When tBuCOOH adsorbed on α-cristobalite SiO2(101) with 4.9 single silanols per nm² (coverage 0.61 per nm², intact) is calculated with RPBE-D3//r²SCAN+rVV10 (remark: the same calculation in r2SCAN+rVV10 missed its lab check), the E<sub>ads</sub> (negative for stable adsorption) is -0.88 eV. When SiCl2 adsorbed on amorphous HfO2 with 6.7 OH per nm² (coverage 0.84 per nm², intact) is calculated with ωB97M-V//r²SCAN+rVV10 (remark: not checked against measurements; one small patch, and a learned potential made the glass; a bond of the surface opens), the E<sub>ads</sub> (negative for stable adsorption) is -1.80 eV. When BF<sub>3</sub>/Si(100)-(2×1)-F (one F bonded to each dimer atom) (coverage 0.85 per nm², intact) is calculated with r²SCAN+rVV10 (remark: not checked against measurements), the E<sub>ads</sub> (negative for stable adsorption) is -0.43 eV. When VCl4 adsorbed on hydroxylated α-Al2O3(0001), with 15.3 bridging OH per nm² (coverage 0.73 per nm², intact) is calculated with r²SCAN+rVV10 (remark: not checked against measurements; a bond of the surface opens), the E<sub>ads</sub> (negative for stable adsorption) is -1.78 eV. When CH<sub>3</sub>CH<sub>2</sub>OH adsorbed on Br-precovered Mo(110) with 5.3 Br atoms per nm² (1.12 nm² cell) is calculated with RPBE//rev-vdW-DF2 (remark: the same calculation in rev-vdW-DF2 missed its lab check on clean surfaces; the layer rearranges into a higher form than its reference, and a lower one may exist), the adsorption energy (negative values indicate binding) is 0.03 eV and the change in adsorption energy relative to the clean surface (positive = weaker binding) is 0.17 eV. When HCl/β-Si<sub>3</sub>N<sub>4</sub>(10-10) with 4.5 NH<sub>2</sub> and 4.5 NH per nm² (coverage 0.76 per nm², intact) is calculated with r²SCAN+rVV10 (remark: not checked against measurements; at best metastable, as a reacted form is lower in r2SCAN+rVV10), the E<sub>ads</sub> (negative for stable adsorption) is -0.21 eV.